Compound	Functional	Remark	Thermochemical threshold E_th(0 K) [eV]
reaction MoCl4(NH2)(g) + e⁻ → MoCl3(NH2)⁻(g) + Cl(g)	B2GP-PLYP-D3(BJ)//ωB97X-D3(BJ)	not checked against measurements	0.34